Simulation summary

According to PET-OMat-S (machine-learned potential), CSnPb2 in Pmn21, No. 31 has an E_form of 0.8 eV/atom.
At the PET-OMat-S (machine-learned potential) level, Nb6Mn5Ru in Immm, No. 71 shows an E_form of -0.1 eV/atom.
At the WC level, K4H4SeS3 in P1, No. 1 (remark: doubtful: it includes the strain energy of another functional's geometry) shows an E_form of -0.7 eV/atom.
At the r2SCAN+SOC level, YbGa2Al2 in I4/mmm shows an E_form of -0.4 eV/atom.
According to HSE06, Hf4Ti2Al3C3 in C2/c, No. 15 has an E_form of -0.8 eV/atom.
At the PET-OMat-S (machine-learned potential) level, Ni2Sn2Sb in P21/m, No. 11 shows an E_form of -0.1 eV/atom.
According to HSE06, Fe5CoPt4 in Pmmm, No. 47 (remark: doubtful: it includes the strain energy of another functional's geometry) has an E_form of -0.5 eV/atom.
According to SevenNet-0 (machine-learned potential), Ti4InSiC2 in P-6m2 has an E_form of -0.8 eV/atom.